First-principles data

Crystal & Space group & Case & Functional & Remark & Result \\
\hline
LuAcTe$_{3}$ & Cmcm, #63 & - & DFT (PBEsol) & - & formation energy -1.5 eV atom⁻¹ \\
AlSr$_{3}$O & Pm$\bar{3}$m, #221 & with the lattice vectors of Sr$_{3}$InO & r2SCAN meta-GGA & without LO-TO splitting & highest optical phonon frequency at Γ 229 cm⁻¹ \\